r²SCAN+rVV10 with HSE06 band edges predicts that Fm-3m RbCl(100) on Pbam Ca2SnO4(101), fit 2 has a valence band offset (RbCl relative to Ca2SnO4) of -1.15 eV and a conduction band offset (RbCl relative to Ca2SnO4) of 0.664 eV.
r²SCAN+rVV10 predicts that Fd-3m LiZn(111) on P21/c TaON(100) (remark: this method failed a lab check: work of separation) has a work of separation W_sep of 1.38 J m⁻².